Simulation summary

## Si2H6* → SiH3SiH2* + H* on Mo(110) precovered with 2.7 N(CH3)2/nm², 1.12 nm² cell
rev-vdW-DF2 results
remark: this method missed its lab check on clean surfaces' barriers; no saddle was found on the path; a reactant or product has no intact minimum; further bonds break past the saddle
energy of the highest point on the proposed path relative to the gas-phase reactant: -0.24 eV

## CdI2-type hafnium(IV) sulfide, point defect C_i
G0W0 from r2SCAN + r2SCAN+rVV10 relaxation energies results
remark: a lower state may be missing; a charge may not be stable; not converged with the cell's size; not checked against measurements
(+1/+2) CTL above the VBM: 0.77 eV
(0/+1) CTL above the VBM: 0.80 eV
acceptor ionization energy (-1/0): 1.17 eV
(-2/-1) CTL above the VBM: 1.26 eV

## 4H-carborundum (P6_3mc, #186), point defect O_i, 4H polytype, neutral, 1e20 defects/cm³
r2SCAN + T-matrix and Boltzmann transport results
remark: this method missed its lab check; rough, as an atom is too loosely held to be harmonic; its structure depends on the supercell's size
mean inverse phonon lifetime at 2 THz from defect-induced force-constant changes alone: 0.049 ns⁻¹
mean inverse phonon lifetime at 3 THz from defect-induced force-constant changes alone: 0.33 ns⁻¹
mean inverse phonon lifetime at 4 THz from defect-induced force-constant changes alone: 1.8 ns⁻¹
mean inverse phonon lifetime at 6 THz from defect-induced force-constant changes alone: 110 ns⁻¹
mean inverse phonon lifetime at 8 THz from defect-induced force-constant changes alone: 96 ns⁻¹
mean inverse phonon lifetime at 12 THz from defect-induced force-constant changes alone: 59 ns⁻¹

## Si (Fd-3m), ordered alloy with Sb on 1 of 16 Si sites, neutral Si15Sb cell of symmetry F-43m, in shear on (111) along [11-2], other stresses relaxed
PBEsol results
remark: not checked against measurements; another distortion may set in much earlier; earlier instabilities weren't tested
τ_ideal (true shear stress, first peak): 5.57 GPa
critical engineering shear strain at the stress peak: 31.5 %
relative change in theoretical shear strength compared with the undoped material: -16.8 %